Task: estimate the DD-PBE0 on HSE06 geometries result for a B(N)-B(N) pair in hexagonal BN (at the measured lattice, charge +1, spin 1/2, about Cs symmetry, nucleus: B with 1 N at 1.33 Å and 2 B at 1.56 to 1.57 Å, 1.56 Å from the atom with the most spin).
Answer: isotropic ¹¹B hyperfine coupling a -8.52 MHz, axial ¹¹B hyperfine coupling b (A∥ = a + 2b) 6.22 MHz, quadrupole coupling eQVzz/h of ¹¹B -4.08 MHz and net spin on the atom (in its Voronoi cell) 0.131 electrons